DFT results

Calculations on an Au$_{\mathrm{Pd}}$ center in RhPdGa in I4mm (1 in 9) with DFT-PBEsol yield a substitutional energy of 0.49 eV.
With DFT-HSE06, we obtain for Rb$_{3}$K$_{2}$LiBi$_{2}$ in R$\bar{3}$m a calculated band gap of 0.59 eV.
Calculations on CaZnPtGe$_{2}$ in I$\bar{4}$m2 with r²SCAN+SOC yield a V/N of 18.5 A^3/atom.
Calculations on a Si$_{\mathrm{Ga}}$ center (14-fold site) in ScCoGa$_{3}$ in Pm$\bar{3}$m (1 in 18) with rVV10 yield a substitutional energy of 0.19 eV.
Calculations on Sc$_{4}$Pd$_{2}$HgIn in C2/m with DFT-r2SCAN yield a V/N of 20.0 A^3/atom.
With DFT-HSE06, we obtain for a sheet of UO2Br an ionization potential (IP) of 7.79 eV.
With DFT-PBEsol, we obtain for the (0001) surface of RuRh3 in P63/mmc (8.6 Å film) a γ$_{surf}$ of 2.51 J m⁻².
Calculations on Pb substituting for Sn in NiCuSn2 in P-3m1 (1 in 18) with SevenNet-0 (machine-learned potential) yield a substitutional energy of 0.52 eV.
With rMS-RPBEl, we obtain for HfCoIn$_{5}$ in P4/mmm an electronic DOS in a window of about ±0.4 eV centered on the Fermi energy of 0.471 states/eV per atom.
Calculations on a neutral Se interstitial in MgCdZn2Se4 in Pmm2 (32-atom cell) with DFT-HSE06 yield a largest displacement magnitude among host-lattice atoms of 1.208 angstrom.
With mBEEF, we obtain for a Mo$_{\mathrm{Sc}}$ center in ScZrS in P4/nmm (1 in 8) an electronic DOS in a window of about ±0.4 eV centered on the Fermi energy of 0.756 states/eV per atom.
Calculations on BaCaAuO$_{2}$Cl in P2/m with SevenNet-0 (machine-learned potential) yield a transverse acoustic velocity v$_{T}$ in polycrystalline form of 1.886 km/s and a Debye temperature derived from elastic moduli of 220.2 K.
Calculations on the (100) surface of LaPdSb2 in P4/nmm (4.5 Å film) with DFT-PBEsol yield a γ$_{surf}$ of 0.86 J m⁻².
Calculations on NbMo3 in R-3m with PET-MAD-S 1.6 (machine-learned potential) yield an elastic constant C$_{44}$ of 91.48 GPa, a ν (Hill average) of 0.289, a polycrystalline longitudinal elastic wave velocity v$_{l}$ of 5.369 km/s, a transverse acoustic velocity v$_{T}$ in polycrystalline form of 2.925 km/s and a Debye temperature derived from elastic moduli of 383.7 K.
Calculations on BaSrMg$_{4}$Ti$_{4}$O$_{14}$ in Cm with rigid-ion Morse (force field) yield a K$_{0}$ of 126 GPa.
Calculations on a Bi$_{\mathrm{Te}}$ center in WMoSe$_{3}$Te in P$\bar{3}$m1 (1 in 8) with rVV10 yield a substitutional energy of 1.39 eV.